HSE06 on r2SCAN geometries predicts that an additional copper atom in the amorphous As2Se3 matrix (εF = Eg/2, referenced to the VBM) (remark: the same calculation in r2SCAN missed its lab check; a learned potential made the glass; no lower charge was tried; the guest binds to a flaw of the glass in some cells) has a charge state with the lowest formation energy of -1 e. r2SCAN+rVV10 on r2SCAN geometries predicts that an additional antimony atom in the amorphous Al2O3 matrix (εF = Eg/2, referenced to the VBM) (remark: not checked against measurements; a learned potential made the glass) has a charge state with the lowest formation energy of 1 e. DD-PBE0 on r2SCAN geometries predicts that an extra In atom in hydrogenated amorphous silicon carbide (SiC:H) with 42% H (Fermi level at mid-gap) (remark: not checked against measurements; the glass is a bond-switching model; no lower charge was tried) has a charge state with the lowest formation energy of 1 e. DD-PBE0 on r2SCAN geometries gives an interstitial Cu atom in hydrogenated amorphous silicon containing 10 at.% hydrogen (εF = Eg/2, referenced to the VBM) (remark: not checked against measurements; a learned potential made the glass) a charge state with the lowest formation energy of 1 e. DD-PBE0 on r2SCAN geometries gives an additional potassium atom in the amorphous Si4O5N2 matrix (εF = Eg/2, referenced to the VBM) (remark: not checked against measurements; a learned potential made the glass) a charge state with the lowest formation energy of 1 e. DD-PBE0 on r2SCAN geometries predicts that a-SiOₓ, x = 1.75, with a single Cu interstitial (εF = Eg/2, referenced to the VBM) (remark: not checked against measurements; the glass is a bond-switching model) has a charge state with the lowest formation energy of 1 e. r2SCAN gives an additional zinc atom in the amorphous Ta2O5 matrix (εF = Eg/2, referenced to the VBM) (remark: not checked against measurements; a learned potential made the glass) a charge state with the lowest formation energy of 2 e. HSE06 on r2SCAN geometries gives an extra tin atom in sp² amorphous BN (εF = Eg/2, referenced to the VBM) (remark: not checked against measurements; the glass is a bond-switching model; no lower charge was tried; this method may prefer other sites) a charge state with the lowest formation energy of 2 e. HSE06 on r2SCAN geometries predicts that an additional potassium atom in the amorphous Ga2O3 matrix (εF = Eg/2, referenced to the VBM) (remark: not checked against measurements; a learned potential made the glass) has a charge state with the lowest formation energy of 1 e. PBEsol on r2SCAN geometries predicts that an additional gold atom in the amorphous As2Se3 matrix (εF = Eg/2, referenced to the VBM) (remark: the same calculation in r2SCAN missed its lab check; a learned potential made the glass; no lower charge was tried; the guest binds to a flaw of the glass in some cells) has a charge state with the lowest formation energy of -1 e. HSE06 on r2SCAN geometries gives an extra Ru atom in organosilicate glass (SiCOH) with one methyl group to three Si (Fermi level at mid-gap) (remark: not checked against measurements; the glass is a bond-switching model) a charge state with the lowest formation energy of 0.00 e. HSE06 on r2SCAN geometries gives an extra Sb atom in organosilicate glass (SiCOH) with one methyl group to each Si (Fermi level at mid-gap) (remark: not checked against measurements; the glass is a bond-switching model) a charge state with the lowest formation energy of 0.00 e.